DFT results

Formula & Symmetry & Case & Method & Remark & Volume [Å³ per atom] \\
\hline
Ga$_{2}$Ni$_{2}$YMg & P$\bar{3}$m1 & - & r2SCAN+rVV10 & - & 16.4 \\
AlIrNb$_{6}$ & Pm$\bar{3}$ & - & r2SCAN & - & 17.2 \\
MnInAl2 & I4/mmm & - & HISS & doubtful & 18.5 \\
Cs2MoOF5 & I4mm & -3.6% biaxial strain in the (001) plane & LDA & - & 17.7 \\
Al$_{2}$AsPSe$_{8}$ & C2 & - & HSE06+D3(BJ) & - & 25.1 \\
PtTa$_{2}$ & I4/mmm & - & AM05 & - & 16.5 \\
Hg5SeTe4 & Imm2 & - & PBEsol+D3(BJ) & - & 33.1 \\
ordered Ta$_{0.5}$Nb$_{0.5}$Mo$_{2}$ & P$\bar{3}$m1 & - & PET-OMat-S (machine-learned potential) & - & 16.5 \\
ordered CaAl$_{2}$Se$_{0.5}$S$_{3.5}$ & Pm & - & r2SCAN & - & 22.5 \\
CdHfN2 & R-3m & -0.8% biaxial strain in the (0001) plane & LDA & - & 12.0 \\
ordered AlTlS$_{0.5}$Se$_{1.5}$ & P3m1 & -2% biaxial strain in the (0001) plane & PBEsol & - & 21.8 \\
NaBiTi2O6 & R3 & - & LDA & - & 11.3 \\